{"formula": "Fe2Pt5Ni", "sg": "#139", "case": "-2.4% (001) biaxial strain", "xc": "EAM (force field)", "softest optical mode frequency at q = 0 (negative if unstable) [cm⁻¹]": 53.09}
{"formula": "Pt3TeS5", "sg": "#8", "case": "-3% uniaxial strain parallel to [010]", "xc": "r2SCAN+D3(BJ)", "a-axis lattice constant [Å]": 12.59, "lattice constant b [Å]": 3.519, "c-axis lattice parameter [Å]": 8.238, "ρ_calc [g/cm^3]": 8.069, "average nearest-neighbor distance ⟨d_NN⟩ [Å]": 2.410, "minimum first-shell coordination distance d_min of Pt [Å]": 2.367}
{"formula": "PdPtFeNb", "sg": "#119", "case": "constrained to the VFePtPd lattice", "xc": "DFT-r2SCAN", "softest optical mode frequency at q = 0 (negative if unstable) [cm⁻¹]": 152.8}
{"formula": "MoW2Ta2", "sg": "#107", "case": "+3% uniaxial strain parallel to [100]", "xc": "DFT-r2SCAN", "softest optical mode frequency at q = 0 (negative if unstable) [cm⁻¹]": 92.12}
{"formula": "PdMo2Ti3", "sg": "#123", "xc": "DFT-PBEsol", "remark": "without LO-TO splitting", "highest-frequency Γ mode without LO–TO splitting [cm⁻¹]": 293}
{"formula": "TaPt2", "sg": "Cmcm", "xc": "DFT-PBEsol", "electrical resistivity at 300 K [μΩ-cm]": 22.4}
{"formula": "Ga2BrCl", "sg": "Amm2", "xc": "DFT (LDA)", "remark": "doubtful: it relaxed to a cell whose proportions differ from the given one's by over 8%", "calculated energy band gap [eV]": 0.34}
{"formula": "CuNb", "sg": "#63", "xc": "DFT-r2SCAN", "electrical resistivity at 300 K [μΩ-cm]": 29.5}